HSEsol run on KLi2AcBi2 (space group P-3m1), (11-20) surface, 7.3 Å film finished: calculated minimum vertical band gap = 0.978 eV
HSE run on In2GaAl5As8 (space group #6), zinc at the aluminum position (ZnAl) (site 5 of 5), sublattice concentration 1/10 (remark: doubtful: it includes the strain energy of another functional's geometry) finished: substitution energy E_sub = 1.47 eV